When the MnP-type NiSi(010) / CsCl-type RhAl(110) junction (layers listed bottom to top, 4:9 commensurate supercell, up to 2.1% strain, close-packed directions misaligned by 9° between successive crystals) is calculated with DFT-r2SCAN (remark: an idealized interface), the net Bader charge per area of the lower NiSi is -1.3 e/nm² and the net Bader charge per area of the upper RhAl is 1.3 e/nm².